Ti2W [I4/mmm], -1.5% biaxial strain in the (001) plane
functional: SevenNet-0 (machine-learned potential)
remark: without LO-TO splitting
highest zone-center phonon: 254 cm-1

tetragonal Ag₂HfZn₃ [P4/mmm, no. 123]
functional: MS1
formation energy: -0.13 eV/atom

Mg5Si [P-62m]
functional: PET-MAD-S 1.6 (machine-learned potential)
lowest optical phonon at the zone centre (negative if imaginary): 131.8 cm⁻¹

rhombohedral Sc₂SnS₄ [R-3m, no. 166], on the lattice of Sc2GeS4
functional: M08-SO
remark: doubtful: the k-points may have missed a band edge, or a crossing of bands
calculated band gap: 2.13 eV

trigonal NiAl₅ [P-3m1, no. 164]
functional: PET-OMat-S (machine-learned potential)
lowest optical phonon at the zone centre (negative if imaginary): 38.40 cm⁻¹

monoclinic Cr₂Ta₂C₃ [C2/m, no. 12], +2% biaxial strain in the (010) plane
functional: SevenNet-l3i5 (machine-learned potential)
energy relative to the unstrained cell: 10.25 meV/atom
mean in-plane stress, positive in tension: 7.439 GPa

rhombohedral ordered In₀.₂Al₀.₈P₀.₈Sb₀.₂ [R3m, no. 160]
functional: r2SCAN+D3(BJ)-ATM+SOC
remark: doubtful: it includes the strain energy of another functional's geometry
formation energy: -0.51 eV/atom

rhombohedral ordered Zn₀.₅Mg₀.₅Se₀.₂₅Te₀.₇₅ [R3m, no. 160]
functional: DFT (PBEsol)
remark: without LO-TO splitting
highest zone-center phonon: 288 cm-1

tetragonal CsRbSe [P4₂/mmc, no. 131]
functional: PET-OMat-S (machine-learned potential)
bulk modulus: 13 GPa

chalcopyrite zinc tin diarsenide [I-42d, no. 122], +0.5% biaxial strain in the (001) plane
functional: GW (G0W0@HSE06)
calculated smallest direct gap: 0.714 eV
experiment: unstrained ZnSnAs2 (I-42d): band gap = 0.7 eV

LaIrPt [Imma]
functional: MACE-MPA-0 (machine-learned potential)
remark: without LO-TO splitting
highest zone-center phonon: 176 cm-1

orthorhombic Ag₂FeVS₄ [Amm2, no. 38], on the lattice of Ag2FeSnS4
functional: HSE06 hybrid DFT
largest spin moment on one atom: 3.603 μB